At the r²SCAN+rVV10 level, the (211) face of tetragonal manganese bismuth (MnBi) in P4/nmm shows a work function of 4.27 eV.
According to r²SCAN+U, NiNb2O6 in P42/mnm has a net spin moment of 0.00 μB per atom.
At the DFT (r2SCAN) level, hexagonal Ca2O3Zr in P63/mmc shows a net spin moment of 0.00 μB per atom.
According to r²SCAN+U, orthorhombic CoFe2MnO10V2 in Pmc21 has a ΔHf of -1.98 eV/atom.
At the r²SCAN+U+rVV10 level, trigonal AuCr2O4Sb in P3 shows a mean atomic volume of 13.5 Å3/atom.
According to hybrid DFT (HSE06), tetragonal Ge3N4Y2 in P-421m has a computed energy band gap of 1.71 eV.
At the DFT (r2SCAN) level, hexagonal Co3SiSn in P-6m2 shows a net spin moment of 0.00 μB per atom.
According to DFT (r2SCAN), monoclinic tantalum dinitride (TaN2) in C2/m has a mass per unit volume of 9.60 g/cm^3, a decomposition energy (negative if stable) of 176 meV atom⁻¹ and a cohesion energy of 6.80 eV/atom.
At the hybrid DFT (HSE06) level, Zr3Pt4Sb4 in P-43m shows a computed smallest direct band-gap energy Eg,dir of 1.70 eV.
At the r²SCAN+U level, tetragonal Ir2MnO5 in P42/mnm shows a net spin moment of 0.39 μB per atom.
According to r²SCAN+U+rVV10, monoclinic Bi2CoCuO6 in Cm has a mass per unit volume of 7.76 g/cm^3.
According to r²SCAN+U+rVV10, CoSnWO6 in P-1 has a maximum local moment m_max of 2.61 Bohr magnetons, a spontaneous magnetization of 0.00 T and a ferromagnetic stabilization energy relative to the lowest competing magnetic order of -5 meV per magnetic atom.
At the r²SCAN+rVV10 level, orthorhombic Fe2MgNi2Se7Sn2 in Immm shows a ΔHf of -0.49 eV/atom.
According to r²SCANh, orthorhombic O4V3 in Fdd2 has a computed energy band gap of 1.15 eV.
At the r²SCAN+DMFT at 600 K level, orthorhombic O4SiV2 in Pmma shows a DMFT fractional weight of one magnetic ion species in the states at the poorer gap edge of 92 %.
At the DFT (r2SCAN) level, monoclinic HV2Zr in C2 shows a net spin moment of 0.00 μB per atom.